Simulation summary

Task: estimate the r²SCAN+U result for monoclinic Pd2MnLiO6 [C2/m, no. 12].
Answer: formation energy -1.14 eV per atom

Task: estimate the r²SCAN result for LiBaAlAs2 [I-4m2].
Answer: formation energy -1.06 eV per atom

Q: What does r²SCAN give for FeCoAs2 [P21/m]?
A: The largest atomic moment is 1.79 μB, the magnetisation is 0.00 T, the size of the spin polarisation at Fermi level is 0.0 % and the lead of parallel spins over the best other order is -68 meV per magnetic atom.

Q: What does r²SCANh give for tetragonal HfThN2H2 [I-42d, no. 122]?
A: The calculated band gap is 3.17 eV.